{"compound": "orthorhombic Sc4SiSe2S", "space_group": "Fmmm", "method": "HISS+SOC", "theoretical band gap Eg [eV]": 0.00}